DFT results

| Compound | Space group | Method | Magnetic moment [Bohr magnetons per atom] |
|---|---|---|---|
| WO3 | No. 109 | r2SCAN+U | 0.00 |